HSE06 predicts that the C_N-Vac_Al complex in wurtzite AlN (space group P6₃mc) (M_tot = 0 μ_B at q = 0, M_tot = 1 μ_B at q = -1, metastable state at q = -1) (remark: it has rearranged away from the named sites; one charge is never the lowest (negative U); the same atoms are lower as another defect; such energies were too low in their lab check) has an E_em^vert (e⁻ capture, initial q = 0) of 0.63 eV, an optical ionization energy (vertical) for electron detrapping from charge -1 of 2.46 eV, a vertical emission energy for recombination of a valence band hole with the defect in charge state -1 of 3.13 eV and a vertical photoionization energy for hole emission from charge state 0 of 4.97 eV.

DD-r²SCAN gives the Ti_Ga-Vac_O complex in β-Ga₂O₃ (space group C2/m) (with the Ga site 6-coordinated by O (⟨d⟩ = 2.00 Å) and the O site 4-coordinated by Ga (⟨d⟩ = 2.01 Å), net spin moment 0 μ_B at q = +3, 1 μ_B at q = +2) (remark: one charge is never the lowest (negative U); the pair isn't bound at some charges; such values missed their lab check) an E_em^vert (e⁻ capture, initial q = +3) of 1.02 eV and an optical ionization energy (vertical) for electron detrapping from charge +2 of 3.34 eV.

HSE06 predicts that Ga on Ge's site in rutile GeO2 (space group P42/mnm) (net spin 1 μB at charge 0 and 0 μB at charge -1) (remark: such energies were too low in their lab check) has an E_em^vert (e⁻ capture, initial q = 0) of 2.21 eV and a vertical photoionization energy for hole emission from charge state 0 of 1.56 eV.

DD-r²SCAN gives an Ag_Mg center in magnesium oxide MgO (space group Fm3̄m) (total magnetic moment 1 μB for q = +2 and 2 μB for q = +1) (remark: such values missed their lab check) an E_em^vert (e⁻ capture, initial q = +2) of 6.18 eV and a vertical photoionization energy for hole emission from charge state +2 of 2.44 eV.

r2SCAN gives vanadium replacing yttrium in cubic Y₂O₃ (space group Ia3̄) (6-fold O-coordinated Y site, mean distance 2.28 Å, total magnetic moment 2 μB for q = 0 and 3 μB for q = -1) (remark: the host also self-traps holes; such energies were too low in their lab check) a vertical emission energy for recombination of a valence band hole with the defect in charge state -1 of 2.27 eV and a vertical photoionization energy for hole emission from charge state 0 of 4.58 eV.

HSE06 predicts that Pb on Zr's site in monoclinic ZrO2 (space group P21/c) (net spin 0 μB at charge 0 and 1 μB at charge -1) (remark: one charge is never the lowest (negative U); such energies were too low in their lab check) has an E_em^vert (e⁻ capture, initial q = 0) of 0.92 eV and an optical ionization energy (vertical) for electron detrapping from charge -1 of 3.19 eV.

HSE06 gives a Wᵢ center in monoclinic HfO₂ (total magnetic moment 0 μB for q = +4 and 1 μB for q = +3) (remark: the spin is unsure; a lower electronic state was found; an unsure charge correction; the host also self-traps holes; such energies were too low in their lab check) a vertical emission energy for recombination of a valence band hole with the defect in charge state +3 of 1.39 eV and a vertical photoionization energy for hole emission from charge state +4 of 3.35 eV.

r2SCAN gives the S_C-Hᵢ complex in cubic diamond (C) (total magnetic moment 0 μB for q = +1 and 1 μB for q = 0) (remark: such energies were too low in their lab check) an E_em^vert (e⁻ capture, initial q = +1) of 0.64 eV, an optical ionization energy (vertical) for electron detrapping from charge 0 of 1.44 eV, a vertical emission energy for recombination of a valence band hole with the defect in charge state 0 of 2.92 eV and a vertical photoionization energy for hole emission from charge state +1 of 3.72 eV.

HISS predicts that the Y_Al-Vac_O complex in corundum (Al₂O₃) (total magnetic moment 1 μB for q = +1 and 0 μB for q = 0) (remark: such values missed their lab check) has an E_em^vert (e⁻ capture, initial q = +1) of 2.91 eV, an optical ionization energy (vertical) for electron detrapping from charge 0 of 5.94 eV, a vertical emission energy for recombination of a valence band hole with the defect in charge state 0 of 3.50 eV and a vertical photoionization energy for hole emission from charge state +1 of 6.54 eV.

r2SCAN predicts that the Bi_Si-Se_Si complex in diamond cubic Si (total magnetic moment 0 μB for q = +1 and 1 μB for q = 0) (remark: it has rearranged away from the named sites; such energies were too low in their lab check) has an E_em^vert (e⁻ capture, initial q = +1) of 0.08 eV, an optical ionization energy (vertical) for electron detrapping from charge 0 of 0.16 eV, a vertical emission energy for recombination of a valence band hole with the defect in charge state 0 of 0.62 eV and a vertical photoionization energy for hole emission from charge state +1 of 0.70 eV.

HSE06 predicts that the Mg_Hf-Hᵢ complex in ordered Hf₀.₅Zr₀.₅O₂ (space group Pc) (M_tot = 1 μ_B at q = +2, M_tot = 0 μ_B at q = +1, metastable state at q = +1) (remark: such energies were too low in their lab check) has an E_em^vert (e⁻ capture, initial q = +2) of 3.69 eV.

r2SCAN gives the Cᵢ-Cᵢ complex in 4H-SiC (total magnetic moment 1 μB for q = +1 and 0 μB for q = 0) (remark: such energies were too low in their lab check) an E_em^vert (e⁻ capture, initial q = +1) of 1.65 eV, an optical ionization energy (vertical) for electron detrapping from charge 0 of 2.47 eV, a vertical emission energy for recombination of a valence band hole with the defect in charge state 0 of 0.13 eV and a vertical photoionization energy for hole emission from charge state +1 of 0.96 eV.

DD-r²SCAN predicts that a N_O center in A-La₂O₃ (M_tot = 0 μ_B at q = +1, M_tot = 1 μ_B at q = 0, metastable state at q = 0) (remark: one charge is never the lowest (negative U); the host also self-traps holes; such values missed their lab check) has a vertical emission energy for recombination of a valence band hole with the defect in charge state 0 of 3.61 eV and a vertical photoionization energy for hole emission from charge state +1 of 5.92 eV.

r2SCAN predicts that the Vac_Zn-Hᵢ complex in wurtzite ZnO (space group P6₃mc) (total magnetic moment 1 μB for q = 0 and 0 μB for q = -1) (remark: depends on the cell's size; such energies were too low in their lab check) has an E_em^vert (e⁻ capture, initial q = 0) of 0.80 eV and a vertical photoionization energy for hole emission from charge state 0 of 0.46 eV.

DD-r²SCAN predicts that the As_Ge-Vac_Ge complex in Ge-I (total magnetic moment 1 μB for q = -2 and 0 μB for q = -3) (remark: less sure for a partly filled level; depends on the cell's size; such values missed their lab check) has an E_em^vert (e⁻ capture, initial q = -2) of 0.07 eV, an optical ionization energy (vertical) for electron detrapping from charge -3 of 0.17 eV, a vertical emission energy for recombination of a valence band hole with the defect in charge state -3 of 0.54 eV and a vertical photoionization energy for hole emission from charge state -2 of 0.63 eV.

DD-r²SCAN predicts that a Fᵢ center in bixbyite In₂O₃ (space group Ia3̄) (total magnetic moment 2 μB for q = +1 and 1 μB for q = 0) (remark: the same atoms are lower as another defect; such values missed their lab check) has an E_em^vert (e⁻ capture, initial q = +1) of 1.64 eV.

r2SCAN predicts that Os on Ti's site in rutile TiO2 (space group P42/mnm) (net spin 2 μB at charge +2 and 3 μB at charge +1) (remark: depends on the cell's size; the host also self-traps holes; such energies were too low in their lab check) has a vertical emission energy for recombination of a valence band hole with the defect in charge state +1 of 0.20 eV and a vertical photoionization energy for hole emission from charge state +2 of 1.53 eV.

HISS predicts that a Co_Ti center in tetragonal SrTiO₃ (space group I4/mcm) (M_tot = 3 μ_B at q = 0, M_tot = 4 μ_B at q = -1, metastable state at q = 0) (remark: depends on the cell's size; may include a distortion of the host itself; such values missed their lab check) has an E_em^vert (e⁻ capture, initial q = 0) of 1.91 eV and a vertical photoionization energy for hole emission from charge state 0 of 2.15 eV.

HSE06 predicts that a Bᵢ center in alpha-quartz SiO₂ (space group P3₂21) (M_tot = 1 μ_B at q = +2, M_tot = 0 μ_B at q = +1, metastable state at q = +1) (remark: one charge is never the lowest (negative U); such energies were too low in their lab check) has an E_em^vert (e⁻ capture, initial q = +2) of 1.75 eV, an optical ionization energy (vertical) for electron detrapping from charge +1 of 7.38 eV, a vertical emission energy for recombination of a valence band hole with the defect in charge state +1 of 0.44 eV and a vertical photoionization energy for hole emission from charge state +2 of 6.07 eV.

HSE06 gives the Mg_Zn-Fᵢ complex in indium gallium zinc oxide InGaZnO₄ (space group P2/m) (cation-ordered structure, total magnetic moment 1 μB for q = 0 and 0 μB for q = -1) (remark: the same atoms are lower as another defect; such energies were too low in their lab check) an E_em^vert (e⁻ capture, initial q = 0) of 0.24 eV and a vertical photoionization energy for hole emission from charge state 0 of 2.78 eV.

HISS gives an Y_Sn center in rutile SnO₂ (total magnetic moment 1 μB for q = 0 and 0 μB for q = -1) (remark: such values missed their lab check) an E_em^vert (e⁻ capture, initial q = 0) of 1.42 eV and a vertical photoionization energy for hole emission from charge state 0 of 2.64 eV.

DD-r²SCAN predicts that the Sb_Si-Vac_Si complex in zincblende Si₀.₅Ge₀.₅ (chemically ordered alloy, total spin moment of 2 μ_B in the -1 charge state and 1 μ_B in the -2 charge state) (remark: the same atoms are lower as another defect; the spin is unsure; it has rearranged away from the named sites; such values missed their lab check) has an E_em^vert (e⁻ capture, initial q = -1) of 0.12 eV and a vertical photoionization energy for hole emission from charge state -1 of 0.98 eV.

DD-r²SCAN predicts that a Ge_Zn center in zincblende ZnTe (total magnetic moment 0 μB for q = +2 and 1 μB for q = +1) (remark: such values missed their lab check) has an E_em^vert (e⁻ capture, initial q = +2) of 1.58 eV, an optical ionization energy (vertical) for electron detrapping from charge +1 of 2.23 eV, a vertical emission energy for recombination of a valence band hole with the defect in charge state +1 of 0.26 eV and a vertical photoionization energy for hole emission from charge state +2 of 0.91 eV.